According to PET-MAD-S 1.6 (machine-learned potential), ordered Mg0.2Cd0.8Se [R3m] has an arithmetic mean of the Voigt and Reuss shear moduli of 16.01 GPa, a VRH-averaged elastic modulus E of 43.23 GPa, an elastic stiffness c11 of 73.85 GPa, an elastic stiffness c12 of 37.66 GPa, an elastic stiffness c13 of 32.70 GPa and an elastic stiffness c33 of 79.86 GPa.

At the DFT-PBEsol level, ordered FrMnBr0.5Cl2.5 [Amm2] (remark: not the ground state) shows an arithmetic mean of the Voigt and Reuss shear moduli of 6.66 GPa, a VRH-averaged elastic modulus E of 17.51 GPa, an ω_max(Γ) of the simulation cell of 269.6 1/cm, a maximum local spin moment of 4.418 Bohr magnetons, a mixing energy relative to FrMnCl3 and FrMnBr3 in the P63/mmc structure of 2.020 meV atom⁻¹ and a VRH Poisson's ratio of 0.314.